crystal & symmetry & theory & computed direct band gap [eV] \\
\hline
LiTiN3 & C2/m & r2SCAN+D4 & 1.73 \\
ScBeAsSe & P3m1 & HSE06 & 2.00 \\